Simulation summary

Crystal & Space group & Case & Theory & Remark & Result \\
\hline
Sr2BaS3 & Immm & - & HSEsol & - & lowest optical phonon at the zone centre (negative if imaginary) 87.88 cm⁻¹ \\
TlLiCl2 & Cmcm & ε_biax = +3% in the (010) plane & r²SCAN & - & lowest optical phonon at the zone centre (negative if imaginary) -25.92 cm⁻¹; mean electronic relative permittivity 3.347; long-wavelength refractive index (mean over directions) 1.829 \\
AlZn3 & Cmmm & - & optPBE-vdW & - & lowest optical phonon at the zone centre (negative if imaginary) 69.36 cm⁻¹ \\
ZnBe3Te4 & P-43m & - & PBEsol & - & lowest optical phonon at the zone centre (negative if imaginary) 75.45 cm⁻¹ \\
GaCuTi4 & I422 & - & PBEsol & - & lowest optical phonon at the zone centre (negative if imaginary) 116.4 cm⁻¹ \\
RhAuF4 & Cmmm & - & optB88-vdW & doubtful: it relaxed to a cell whose proportions differ from the given one's by over 8% & lowest optical phonon at the zone centre (negative if imaginary) -78.24 cm⁻¹ \\
Zn3Cd3SeTe5 & P3m1 & - & r²SCAN & - & lowest optical phonon at the zone centre (negative if imaginary) 20.38 cm⁻¹ \\
ordered W0.5Mo0.5S2 & P-6m2 & uniaxially strained by -3% along [11-20], zero transverse strain & r²SCAN+D3(BJ) & - & lowest optical phonon at the zone centre (negative if imaginary) 30.64 cm⁻¹ \\